the gas-phase dissociative electron attachment e⁻ + TeOBr → TeO⁻ + Br was studied in CCSD(T)//ωB97X-D3(BJ) (remark: not checked against measurements), where its thermochemical threshold energy at 0 K equals 0.31 eV.

Within DFT-r2SCAN, wurtzite GaN co-doped with Li (12.5% of cation sites) and Zr (25% of cation sites) (zero stress, one Ga30Zr12Li6N48 special quasirandom structure (SQS)) (remark: not checked against measurements) is found to have an electromechanical coupling kt² of 20.8 %.

Within RPBE//rev-vdW-DF2, the reaction CH3NH2* → CH2NH2* + H* on Ru(0001) is found to have an activation barrier from the adsorbed reactant of 0.92 eV and an energy of the transition state relative to the gas-phase reactant of 0.29 eV.

Within r2SCAN ΔSCF on r2SCAN+rVV10 geometries, a Cl atom (bonded to Al, and to Zn of the surface) of intact adsorbed AlCl3 on InGaZnO4 (amorphous, bare surface) (adsorbed at a surface density of 0.86 × 10¹⁴ per cm²) (remark: its lab check passed, but had no case like this; one small patch, and a learned potential made the glass) is found to have a core-level Cl 2p3/2 binding energy (from the vacuum level of the adsorbate-free surface, calibrated to one measured line) of 204.58 eV.

Al cluster with 5 atoms on Ag(111) (adsorption only, no surface reaction) was studied in r2SCAN+rVV10 (remark: this method missed its lab check), where its energy of the heaped or upright form less the flat-lying form equals 0.63 eV.

a single gas-phase pair of neutral Cl and Cd atoms (lowest state found, head-on (180° c.m. scattering), c.m. energies) was studied in scalar-relativistic LDA (remark: not checked against measurements), where its distance of closest approach (at 1 eV) equals 1.795 Å, its distance of closest approach (at 3 eV) equals 1.709 Å, its distance of closest approach (at 10 eV) equals 1.538 Å, its distance of closest approach (at 30 eV) equals 1.315 Å, its distance of closest approach (at 100 eV) equals 1.035 Å and its distance of closest approach (at 300 eV) equals 0.803 Å.

Within DFT-HSE06, Rh on Si's site in diamond cubic Si [Fd-3m] (charge 0, spin 1/2, about C3v symmetry, nucleus: Si with 4 Si at 2.35 to 2.36 Å, 3.79 Å from the atom with the most spin, mean of 3 alike) (remark: sensitive to the k-mesh) is found to have a net spin on the atom (in its Voronoi cell) of 0.027 electrons, a net s spin on the atom (in its PAW sphere) of 0.003 electrons, a net p spin on the atom (in its PAW sphere) of 0.010 electrons and a net d spin on the atom (in its PAW sphere) of 0.001 electrons.

Within DFT-r2SCAN, Al_Lu-V_Lu pair in LuAl3 [Pm-3m] (remark: this method missed its lab check on diffusion in compounds) is found to have an effective formation energy (stoichiometric crystal at 300 °C) of 3.02 eV.

the electron-impact fragmentation of V(O)H3 gas into a rearranged V(O)H2⁺ cation and the atomic anion H⁻ was studied in ωB97M-V//ωB97X-D3(BJ) (remark: not checked against measurements; unsure, as CCSD(T) disagrees), where its thermochemical threshold energy at 0 K equals 8.60 eV.

nitrogen vacancy (V_N) in the vicinity of the SiO2/GaN(1-100) interface (1.8 Å deep in GaN, measured from interface 2, 4-fold coordinated by Ga) was studied in TASK (remark: one site in one model; the defect moves or rebonds away from this site; a charge may be bound only by the small cell; the same calculation in HSE06 missed its lab check), where its transition level above valence band of GaN (+2/+1) equals 0.03 eV.

Within HSE06 on r2SCAN+rVV10 geometries, an m-ZrO2 (001) slab in vacuum (P21/c, 6 cation layers) (nothing adsorbed on either face) (remark: not checked against measurements; the k-mesh can miss a band edge) is found to have an ionisation energy (mean of both faces) of 8.03 eV, an electron affinity (mean of both faces) of 3.00 eV and a calculated band gap (counting any surface states) of 5.03 eV.

The reaction Hf(NMe2)4 → C8H23HfN4* + H* (by C-H scission; Hf(NMe2)4 = tetrakis(dimethylamido)hafnium) at a full inhibitor layer of benzenethiol (bound by PhSH → C6H5* + S* + ½ H2; 2.0 per nm²), less one molecule per cell, on bare (110) face of tungsten (surface cell area 1.48 nm², p = 10 Pa) was studied in transition-state theory on optB88-vdW//r2SCAN+rVV10 (remark: not checked against measurements; with estimated vibrations), where its Arrhenius activation energy of the reaction from the adsorbed state (250 °C) equals 0.61 eV, its log10 of the rate constant of the reaction from the adsorbed state in s⁻¹ (250 °C) equals 7.2, its log10 of the reverse rate constant in s⁻¹ (250 °C) equals 2.9 and its log10 of the reaction probability per collision (250 °C) equals -2.1.

Within DFT-r2SCAN, an Ba atom inserted into amorphous InGaZnO4 (in charge state +2, mean value across supercells) (remark: not checked against measurements; a learned potential made the glass; a lower path may be missing) is found to have a barrier to migrate 10 Å from its lowest site of 4.29 eV.

The reaction Si-CH3 + HF → Si-F + CH4 of one molecule with one Si-CH3 bond in organosilica glass (SiCOH) with Si:CH3 = 3:2 (model composition Si27C18O45H54) (one bond chosen for product stability, 1.84 Å long, coordination 3 O + 1 C at the attacked Si and 3 H + 1 Si at the leaving C, angles to the bond at that C 107°, 112°, 113°) was studied in r2SCAN+rVV10 (remark: this method missed its lab check on reaction energies; the glass is a bond-switching model), where its free energy of reaction (each gas at 1 bar, with the by-product removed to the gas, 25 °C) equals -1.73 eV, its free energy of reaction (each gas at 1 bar, with the by-product removed to the gas, 400 °C) equals -1.73 eV and its free energy of reaction (each gas at 1 bar, with the by-product removed to the gas, 900 °C) equals -1.70 eV.

The etch step CH3F(g) → CH3 (on 1 N) + F (on 1 Ga) (CH3F breaking its C-F bond) on clean GaN(10-10) (periodic slab with a lateral area of 0.99 nm²) was studied in RPBE//r2SCAN+rVV10 (remark: not checked against measurements), where its adsorption energy before reaction (negative if bound) equals -0.07 eV and its reaction energy (from the separated reactants to the product) equals -2.08 eV.

Within ωB97M-V//ωB97X-D3(BJ), the gas-phase dissociative electron attachment e⁻ + MoCpH(CO) → MoCp(CO)⁻ + H (remark: not checked against measurements; a ground state's spin is unsure) is found to have a thermochemical threshold energy at 0 K of 1.99 eV.

A fluorine interstitial defect in ordered Hf0.5Zr0.5O2 [Pc] (ordered alloy, at the energy minimum of the migration path) was studied in DFT-HSE06 (remark: a rival form or path lies close; not checked against measurements), where its lowest principal value of the elastic dipole (positive if it expands the crystal) (charge -1, Fermi level at the valence band top) equals 2.4 eV, its middle principal value of the elastic dipole (positive if it expands the crystal) (charge -1, Fermi level at the valence band top) equals 7.6 eV and its highest principal value of the elastic dipole (positive if it expands the crystal) (charge -1, Fermi level at the valence band top) equals 14.3 eV.

a shorted Hf0.5Zr0.5O2 FeCAP (Pca21 phase, (001) orientation) with RhAl(110) on both sides (8 cation planes thick, ordered alloy, CsCl-type RhAl strained to fit the film, abrupt single-domain model, polarization counted from cubic fluorite, polarized from bottom to top, with one O vacancy in the outermost layer at the bottom interface, one per 79 Å², neutral cell) was studied in RPBE on r2SCAN+rVV10 geometries (remark: not checked against measurements), where its vacancy formation energy (relative to O2 at 0 K, uncorrected) equals 2.85 eV.

polar orthorhombic ZrO2 (space group 29) with cation-site Mg at 3.12% and compensating O vacancies on 1.56% of the O sublattice ((001) film, +2% biaxial strain, Zr31MgO63 SQS cell, single domain, axis 1 = long axis, axis 3 ∥ P (fluorite reference)) was studied in DFT-PBEsol (remark: not checked against measurements), where its elastic constant C11 equals 241 GPa, its elastic constant C22 equals 337 GPa, its elastic constant C33 equals 330 GPa, its elastic constant C23 equals 105 GPa, its elastic constant C13 equals 73 GPa and its elastic constant C12 equals 73 GPa.

Within r2SCAN + T-matrix and Boltzmann transport, an yttrium dopant on an indium site in InP (charge-neutral) (remark: this method missed its lab check) is found to have a threshold defect concentration (lowering the lattice thermal conductivity at 300 K by 10%) of 3.1e+18 cm⁻³ and a threshold defect concentration (lowering the lattice thermal conductivity at 300 K by 50%) of 6e+19 cm⁻³.

B on Si's site in α-quartz SiO2 [P3221] (net spin 2 μB at charge +1 and 1 μB at charge 0, in a metastable form at charge +1) was studied in DD-r2SCAN (remark: the same atoms are lower as another defect; the carrier changes its orbital on the way; such barriers missed their lab check, and real ones can be far lower), where its Marcus capture barrier (hole capture at charge 0) equals 0.01 eV.

an antiparallel bilayer of MoSi2N4 in AbBcBbA CbBaBbC stacking (sites labeled bottom to top, uppercase for anions and lowercase for cations) was studied in rev-vdW-DF2 (remark: not checked against measurements), where its valence band maximum relative to the vacuum above equals -5.544 eV and its conduction band minimum relative to the vacuum above equals -3.831 eV.

the reaction Al(CH3CH(CH2)CH3)2(iPr-amd)* → Al(CH3CH(CH2)CH3)(iPr-amd)* + CH3CH(CH2)CH3* on Al/Ni-terminated NiAl(110) (iPr-amd: N,N'-diisopropylacetamidinate) was studied in optB88-vdW//rev-vdW-DF2 (remark: the same calculation in rev-vdW-DF2 missed its lab check), where its activation barrier from the adsorbed reactant equals 1.00 eV and its energy of the transition state relative to the gas-phase reactant equals -0.34 eV.

Within PBEsol ΔSCF on r2SCAN+rVV10 geometries, a Cl atom (bonded to B, and to Al of the surface; Cl-B 2.08 Å, Cl-surface Al 2.25 Å) of intact adsorbed BCl3 on amorphous Al2O3 with 7.2 F atoms/nm² (adsorbed at a surface density of 0.90 × 10¹⁴ per cm²) (remark: its lab check passed, but had no case like this; one small patch, and a learned potential made the glass; the surface is metastable, as it has a lower form; partly dissociated, with a bond stretched by over 18%; at best metastable, as a reacted form is lower; a bond of the surface opens) is found to have a core-level Cl 2p3/2 binding energy (from the vacuum level of the adsorbate-free surface, calibrated to one measured line) of 206.16 eV.

Within transition-state theory on r2SCAN+rVV10, the reaction Si-H + HCl → Si-Cl + H2 of one molecule with one Si-H bond in amorphous SiC:H dielectric whose H atomic fraction is 42% (represented by Si40C44H60) (one representative scissile bond of 1.51 Å, first coordination shells: 1 H and 3 C around the attacked Si, 1 Si around the leaving H) (remark: not checked against measurements; the glass is a bond-switching model; no tunnelling or back reaction) is found to have a log10 of the prefactor in s⁻¹ (including the zero-point term, 25 °C) of 12.2, a log10 of the rate constant in s⁻¹ (once the molecule is beside the bond, 400 °C) of 0.7, a log10 of the rate per bond in s⁻¹ (in equilibrium with the gas at 1 bar, 400 °C) of -7.2, a log10 of the prefactor in s⁻¹ (including the zero-point term, 400 °C) of 12.4, a log10 of the rate constant in s⁻¹ (once the molecule is beside the bond, 900 °C) of 5.8 and a log10 of the rate per bond in s⁻¹ (in equilibrium with the gas at 1 bar, 900 °C) of -1.7.

Within a collision-limit estimate on ωB97M(2)//PBE0-D3(BJ), the gas-phase reaction MoF5(SMe) → MoF5 + SMe (remark: not checked against measurements) is found to have a log10 of an upper bound on the high-pressure rate constant in s⁻¹ (200 °C) of 4.1, a log10 of an upper bound on the high-pressure rate constant in s⁻¹ (300 °C) of 6.7 and a log10 of an upper bound on the high-pressure rate constant in s⁻¹ (400 °C) of 8.5.

A Zn atom (bonded to 4 O; 2.43 Å from the defect) at interstitial H (charge -1; as a hydroxyl; nearest metals Zn at 2.4 Å, Zn at 2.5 Å, In at 2.7 Å, Zn at 2.8 Å and Zn at 3.3 Å) in amorphous indium gallium zinc oxide with an atomic ratio of In:Ga:Zn = 1:1:2 was studied in DFT-r2SCAN (remark: not checked against measurements; a learned potential made the glass; metals trap two of the electrons, and in HSE06 such forms are almost never as stable as charge +1; includes a lasting rearrangement of the glass; without the cell's charged background, about 0.2 eV higher per unit of positive charge; with the core hole its sign may differ), where its initial-state Zn 1s binding-energy shift (relative to its element's mean in the defect-free film) equals 0.12 eV and its initial-state Zn 1s binding-energy shift (relative to the same atom without the defect) equals 0.22 eV.

Within rev-vdW-DF2, Rh(CO)3(ads) on CO-precovered Rh(111) with a CO areal density of 4.0 × 10^14 cm⁻² (simulation cell of 1.01 nm² in the surface plane) (remark: this method missed its lab check on clean surfaces) is found to have a formation energy (against Rh(s), CH4(g), H2O(g) and H2(g)) of 3.50 eV and a change in adsorption energy from the clean surface (positive if weaker) of 0.12 eV.

Interstitial W in β-MoSi2 [P6222] was studied in DFT-HSE06, where its distance from the W atom to its nearest neighbour, Si (charge +2) equals 2.28 Å and its distance from the W atom to its nearest neighbour, Si (charge 0) equals 2.24 Å.

Tl3Lu5 [P63/mcm] (geometry optimized at the r²SCAN level) was studied in r2SCAN + SOC + Boltzmann transport with a constant relaxation time (remark: the same calculation in r2SCAN missed its lab check on Hall coefficients for a constant mean free path; the mean Hall coefficient's sign depends on the scattering that is assumed), where its ordinary weak-field Hall coefficient at 295 K (negative if electron-like) (field along a) equals -12.4 ×10⁻¹⁰ m³/C, its ordinary weak-field Hall coefficient at 295 K (negative if electron-like) (field along c) equals -10.1 ×10⁻¹⁰ m³/C and its ordinary weak-field Hall coefficient at 295 K (negative if electron-like) (averaged over directions) equals -11.6 ×10⁻¹⁰ m³/C.

An O vacancy holding one H (charge 0; as H on metal; the missing O was bonded to 3 In; nearest metals In at 1.9 Å, In at 2.1 Å, Ga at 3.2 Å, In at 3.3 Å and In at 3.5 Å) in a-In-Ga-O (cation ratio In:Ga = 1:1) was studied in DFT-HSE06 (remark: not checked against measurements; a learned potential made the glass; it may ionize in a larger cell), where its energy relative to the mean of the two neighbouring charge states (positive if this form is never stable) equals 0.49 eV.

Ta(CO) on Al-terminated Al3Ta(110) was studied in optB88-vdW//rev-vdW-DF2 (remark: the same calculation in rev-vdW-DF2 missed its lab check), where its formation energy (against Ta(s), CH4(g), H2O(g) and H2(g)) equals 2.59 eV.